- TaSe2 (Cm): vdW-DF-cx DOS within ~0.4 eV of E_F 0.563 states/eV per atom
- ZrRh2Cu (P4/mmm), neutral C interstitial, 32-atom cell: DFT-r2SCAN DOS within ~0.4 eV of E_F 0.370 states/eV per atom
- Ni4Co2FeMn (C2/m), Re_Mn, substituted fraction x = 1/4: BEEF-vdW DOS within ~0.4 eV of E_F 0.979 states/eV per atom, electron spin polarization in an energy window around E_F -21.08 %, total magnetization of the cell 38.84 Bohr magnetons, max. atomic spin moment m_s 3.071 Bohr magnetons
- AuPdZr2 (P4/mmm): DFT-PBEsol DOS within ~0.4 eV of E_F 0.975 states/eV per atom
- Ag5CuTi4 (Amm2): DFT-PBEsol DOS within ~0.4 eV of E_F 0.961 states/eV per atom, electron spin polarization in an energy window around E_F 4.30 %, max. atomic spin moment m_s 0.508 Bohr magnetons
- Ru5Nb3B2 (P4/mbm), Cl_B, substituted fraction x = 1/8: DFT-HSE06 DOS within ~0.4 eV of E_F 0.201 states/eV per atom
- Zr3Hf3C2N4 (P3m1): DFT-PBEsol DOS within ~0.4 eV of E_F 0.262 states/eV per atom
- W3NbS4Se4 (P-6m2), neutral W_Se (site 2 of 2), calculated in a cell of 36 atoms: GFN1-xTB (tight binding) (remark: doubtful: it relaxed to a cell whose proportions differ from the given one's by over 8%) DOS within ~0.4 eV of E_F 0.436 states/eV per atom